Simulation summary

Formula  Symmetry  System  Functional  Remark  Surface energy γ [J/m^2]
Mo2CSi  P-6m2  (11-20) surface, 4.4 Å film  MS-B86bl  doubtful: it includes the strain energy of another functional's geometry  2.5
Ru4Ni3  C2/m  (001) surface, 22.8 Å film  DFT-HSE06  doubtful: it includes the strain energy of another functional's geometry  2.6